| Formula | Symmetry | Case | Theory | Result |
|---|---|---|---|---|
| TaGeSi | P3_212 | vanadium on the Ta site, 1 in 9 | GGA-PBE | a-axis length 4.885 Å; c lattice constant 6.692 Å; average distance from the dopant site to its 10 nearest neighbors 2.717 Å; ΔV_atom/V_atom -1.090 % |
| Ti3CN2(001) slab | I4/mmm | 6.4 Å film | GGA-PBEsol | work function φ 3.0 eV |
| In2GeSiO7 | Cm | neutral O vacancy (site 4 of 5), 33-atom cell, from the pure elements | GGA-PBEsol | energy of formation 3.6 eV |
| ordered In0.25Ga0.75Se | - | two-dimensional crystal | GGA-PBEsol | ⟨d_NN⟩ 2.473 Å; distance between the outermost atomic planes 5.061 Å; a-axis length 3.802 Å; b-axis length 6.593 Å; average distance from In to its 4 nearest neighbors 2.604 Å; average distance from Ga to its 4 nearest neighbors 2.478 Å |